First-principles data

* bare Mo(110), surface Mo atom (bonded to 10 Mo, and to O of the adsorbate; 0.1 Å above the adsorbate-free surface's top heavy atom) beside intact adsorbed BuOH, coverage 0.89 per nm²: PBEsol ΔSCF on r²SCAN+rVV10 geometries (remark: its lab check passed, but had no case like this) Mo 3d5/2 binding energy (referenced to the Fermi level, calibrated to one measured line) 227.90 eV, E_B(Mo 3d5/2) − E_B(substrate Mo 3d5/2) 0.00 eV